DFT results

At the PET-OMat-S (machine-learned potential) level, ZrMnSi2 in Pmn21 shows a modulus of rigidity (Hill average) of 81.57 GPa and a VRH-averaged elastic modulus E of 204.1 GPa.
At the PET-OMAD-S (machine-learned potential) level, ordered LuIn1.5Ga1.5 in Pmm2, #25 shows a modulus of rigidity (Hill average) of 26.15 GPa and a VRH-averaged elastic modulus E of 69.16 GPa.
According to PET-MAD-S 1.6 (machine-learned potential), Al9ScLu2 in P-3m1, #164 has a modulus of rigidity (Hill average) of 57.34 GPa, a VRH-averaged elastic modulus E of 137.5 GPa, a C11 of 155.7 GPa, a C12 of 38.51 GPa, a C13 of 34.82 GPa and a C33 of 157.8 GPa.
At the PET-OMat-S (machine-learned potential) level, MnRuPt2Ni4 in Pmm2 shows a modulus of rigidity (Hill average) of 84.17 GPa, a VRH-averaged elastic modulus E of 218.0 GPa, a VRH Poisson's ratio of 0.295, an aggregate compressional wave velocity V_P of 4.788 km/s, a transverse acoustic velocity v_T in polycrystalline form of 2.581 km/s and a Debye temperature from elastic wave velocities of 366.4 K.
According to EAM (force field), Al3Co6TaTi2 in Pmm2, #25 has a modulus of rigidity (Hill average) of 45.68 GPa and a VRH-averaged elastic modulus E of 124.0 GPa.
At the rev-vdW-DF2 level, TiSSe in P3m1, #156 (cell parameters taken from HfSSe) shows a modulus of rigidity (Hill average) of 16.32 GPa, a VRH-averaged elastic modulus E of 36.33 GPa, a C11 of 78.02 GPa, a C12 of 10.19 GPa and a C13 of 0.27 GPa.
At the MACE-MPA-0+D3(BJ) (machine-learned potential) level, SnZnNa2O4 in P-1, #2 shows a modulus of rigidity (Hill average) of 59.90 GPa, a VRH-averaged elastic modulus E of 150.3 GPa, a highest zone-center phonon frequency of the computed cell of 586.9 cm⁻¹, an energy relative to the ordered C2/m structure of -3.309 meV/atom, a VRH Poisson's ratio of 0.255 and an aggregate compressional wave velocity V_P of 5.878 km/s.
At the MACE-MPA-0 (machine-learned potential) level, NbGa3Li3O8 in R-3m, #166 shows a modulus of rigidity (Hill average) of 45.44 GPa, a VRH-averaged elastic modulus E of 118.3 GPa, a C11 of 241.6 GPa, a C12 of 90.13 GPa, a C13 of 32.52 GPa and a C33 of 147.2 GPa.
According to DFT-PBE, Ge3S2Te in P-3m1 has a modulus of rigidity (Hill average) of 43.81 GPa, a VRH-averaged elastic modulus E of 104.8 GPa, a C11 of 112.4 GPa, a C12 of 26.37 GPa and a C13 of 36.05 GPa.
According to MACE-MPA-0 (machine-learned potential), HfV2Si3C6 in P31m has a modulus of rigidity (Hill average) of 79.92 GPa, a VRH-averaged elastic modulus E of 210.2 GPa, a C11 of 321.2 GPa, a C12 of 138.9 GPa, a C13 of 135.5 GPa and a C33 of 255.4 GPa.
According to DFT (r2SCAN), zinc blende Si0.5Ge0.5 has a modulus of rigidity (Hill average) of 64.31 GPa, a VRH-averaged elastic modulus E of 154.0 GPa, an energy difference ΔE with respect to the P3m1 phase of -14.50 meV/atom, a VRH Poisson's ratio of 0.198 and an estimated Vickers hardness (empirical correlation) of 9.710 GPa.
At the vdW-DF level, Mg2AsBr in R3m, #160 shows a modulus of rigidity (Hill average) of 10.52 GPa, a VRH-averaged elastic modulus E of 27.97 GPa, a C11 of 57.95 GPa, a C12 of 30.67 GPa and a C13 of 13.66 GPa.
At the Stillinger-Weber (force field) level, HgCd5S5Se in P31m, #157 shows a modulus of rigidity (Hill average) of 36.62 GPa, a VRH-averaged elastic modulus E of 91.42 GPa, a C11 of 111.9 GPa, a C12 of 37.92 GPa, a C13 of 32.43 GPa and a C33 of 115.4 GPa.
In the lab, Te (P3121) shows a shear modulus of 15.7 GPa (291 K), a Young's modulus of 41 GPa, a C11 of 34.4 GPa (single crystal), a C12 of 9 GPa (single crystal, 293 K, ultrasonic), a C13 of 25 GPa (trigonal, adiabatic) and a C33 of 70.8 GPa (trigonal, single crystal, 298 K). According to PBE+D3, trigonal Te has a modulus of rigidity (Hill average) of 22.39 GPa, a VRH-averaged elastic modulus E of 55.71 GPa, a C11 of 56.14 GPa, a C12 of 11.99 GPa, a C13 of 33.16 GPa and a C33 of 77.95 GPa.
At the rigid-ion Morse (force field) level, AlCuO2 in R3m, #160 shows a modulus of rigidity (Hill average) of 45.81 GPa, a VRH-averaged elastic modulus E of 127.9 GPa, a C11 of 313.5 GPa, a C12 of 165.3 GPa, a C13 of 147.1 GPa and a C33 of 300.8 GPa.
According to rigid-ion Morse (force field), ordered Ba0.5Sr0.5ZrO3 in Pmm2, #25 (remark: doubtful) has a modulus of rigidity (Hill average) of 101.7 GPa, a VRH-averaged elastic modulus E of 257.0 GPa, a VRH Poisson's ratio of 0.263, an aggregate compressional wave velocity V_P of 7.429 km/s, a transverse acoustic velocity v_T in polycrystalline form of 4.212 km/s and a Debye temperature from elastic wave velocities of 570.8 K.